First-principles data

- TiCo4Ge3 in I4/mmm, at 9 GPa: DFT (r2SCAN) net magnetic moment μ 0.48 Bohr magnetons per atom